Simulation summary

InGa4As3P2 (R3m)
functional: PET-OMat-S (machine-learned potential)
VRH shear modulus G: 36.56 GPa
isotropic Young's modulus in the Voigt–Reuss–Hill (VRH) scheme: 91.63 GPa
single-crystal elastic constant C11: 114.5 GPa
single-crystal elastic constant C12: 37.07 GPa
single-crystal elastic constant C13: 30.74 GPa
single-crystal elastic constant C33: 131.1 GPa

Ti<sub>2</sub>Nb<sub>5</sub> (R-3m)
functional: MACE-MPA-0 (machine-learned potential)
VRH shear modulus G: 12.92 GPa
isotropic Young's modulus in the Voigt–Reuss–Hill (VRH) scheme: 37.55 GPa
single-crystal elastic constant C11: 154.8 GPa
single-crystal elastic constant C12: 130.4 GPa
single-crystal elastic constant C13: 126.0 GPa
single-crystal elastic constant C33: 146.9 GPa

C14H4F6N4 (P-1)
functional: PET-MAD-S 1.6+D3(BJ) (machine-learned potential)
VRH shear modulus G: 4.07 GPa
isotropic Young's modulus in the Voigt–Reuss–Hill (VRH) scheme: 10.78 GPa
ν<sub>VRH</sub>: 0.326

Zr2Ti2Si3 (C2/m)
functional: PET-OMat-S (machine-learned potential)
VRH shear modulus G: 74.53 GPa
isotropic Young's modulus in the Voigt–Reuss–Hill (VRH) scheme: 187.2 GPa
ν<sub>VRH</sub>: 0.256
longitudinal wave velocity of the polycrystalline aggregate: 6.706 km s⁻¹
S-wave velocity of the polycrystalline material: 3.841 km s⁻¹
Debye temperature from elastic constants: 493.9 K

Cs<sub>2</sub>NaP (P6<sub>3</sub>/mmc)
functional: BLYP+D3(BJ)
VRH shear modulus G: 8.74 GPa
isotropic Young's modulus in the Voigt–Reuss–Hill (VRH) scheme: 22.08 GPa
single-crystal elastic constant C11: 31.04 GPa
single-crystal elastic constant C12: 11.63 GPa
single-crystal elastic constant C13: 12.17 GPa

Al<sub>7</sub>N<sub>5</sub>As<sub>2</sub> (R3m)
functional: MACE-MPA-0 (machine-learned potential)
VRH shear modulus G: 26.20 GPa
isotropic Young's modulus in the Voigt–Reuss–Hill (VRH) scheme: 71.74 GPa
single-crystal elastic constant C11: 187.4 GPa
single-crystal elastic constant C12: 71.96 GPa
single-crystal elastic constant C13: 42.61 GPa
single-crystal elastic constant C33: 146.1 GPa

NaSrGeNbO<sub>6</sub> (F-43m)
functional: GGA-PBEsol
VRH shear modulus G: 114.4 GPa
isotropic Young's modulus in the Voigt–Reuss–Hill (VRH) scheme: 285.8 GPa
single-crystal elastic constant C11: 353.3 GPa
single-crystal elastic constant C12: 108.7 GPa
single-crystal elastic constant C44: 109.3 GPa

Co4Pd3 (I4/mmm)
functional: EAM (force field)
VRH shear modulus G: 59.23 GPa
isotropic Young's modulus in the Voigt–Reuss–Hill (VRH) scheme: 160.7 GPa
single-crystal elastic constant C11: 284.7 GPa
single-crystal elastic constant C12: 117.7 GPa
single-crystal elastic constant C13: 167.2 GPa
single-crystal elastic constant C33: 207.1 GPa

LiYbSn (P-6m2)
functional: MACE-MPA-0 (machine-learned potential)
VRH shear modulus G: 24.08 GPa
isotropic Young's modulus in the Voigt–Reuss–Hill (VRH) scheme: 59.07 GPa
single-crystal elastic constant C11: 80.47 GPa
single-crystal elastic constant C12: 25.34 GPa
single-crystal elastic constant C13: 13.65 GPa
single-crystal elastic constant C33: 62.52 GPa

FeCo<sub>7</sub> (Fmmm)
functional: MEAM (force field)
VRH shear modulus G: 80.61 GPa
isotropic Young's modulus in the Voigt–Reuss–Hill (VRH) scheme: 213.7 GPa
relative energy vs. the Fm-3m polymorph: -2.04 meV per atom
ν<sub>VRH</sub>: 0.325
longitudinal wave velocity of the polycrystalline aggregate: 5.987 km s⁻¹
S-wave velocity of the polycrystalline material: 3.046 km s⁻¹

Rb<sub>2</sub>ScSbS<sub>4</sub> (P2/m)
functional: r²SCAN
VRH shear modulus G: 29.13 GPa
isotropic Young's modulus in the Voigt–Reuss–Hill (VRH) scheme: 72.66 GPa
ν<sub>VRH</sub>: 0.247
longitudinal wave velocity of the polycrystalline aggregate: 4.827 km s⁻¹
S-wave velocity of the polycrystalline material: 2.797 km s⁻¹

Mn2CoGe (P4/mmm)
functional: MACE-MPA-0 (machine-learned potential)
VRH shear modulus G: 73.54 GPa
isotropic Young's modulus in the Voigt–Reuss–Hill (VRH) scheme: 185.3 GPa
single-crystal elastic constant C11: 165.9 GPa
single-crystal elastic constant C12: 88.26 GPa
single-crystal elastic constant C13: 115.6 GPa
single-crystal elastic constant C33: 212.5 GPa